According to MEAM (force field), MnFe2 (Fmmm, no. 69) has an incompressibility of 162 GPa.

According to GGA-PBEsol, CsSnBiBr6 (P312) has an incompressibility of 9 GPa.

According to HSE, Ta2WMo5 (I4/mmm) has an incompressibility of 275 GPa.

According to MACE-MPA-0 (machine-learned potential), HfV6P4 (P-6m2, no. 187) (with the lattice vectors of HfCr6P4) has an incompressibility of 330 GPa.